compound & symmetry & method & remark & result \\
\hline
Ti$_{6}$NiN$_{7}$ & P2$_{1}$/m & DFT-r2SCAN & the magnetic order is undecided & maximum on-site magnetic moment 0.76 Bohr magnetons; μ_0M_s 0.07 T; magnitude of the spin polarisation P at the Fermi energy 15 %; ferromagnetic stabilization energy relative to the lowest competing magnetic order 1 meV per magnetic atom \\
MgSe & P4222 & r2SCAN, harmonic & - & frequency of the lowest-lying optic mode at the Brillouin-zone centre (r²SCAN, imaginary taken as negative) 39 cm-1; highest Γ-point phonon frequency without LO-TO splitting (r2SCAN) 405 cm-1; lowest phonon frequency at cell-doubling wave vectors from r2SCAN (negative values denote imaginary modes) -32 cm-1; most negative vibrational frequency with the r2SCAN meta-GGA (0 if all frequencies are real) -32 cm-1; max. phonon freq. (r2SCAN) 405 cm-1 \\